Computed values

tetragonal Ir-Zn-Al compound Ir5ZnAl4 in P4/mmm, #123 by GGA-PBEsol => V/N 13 A^3/atom
tetragonal As4 Be1 Ge2 Mg1 in I-4, #82 by SCAN0 => theoretical minimum direct band gap 2.218 eV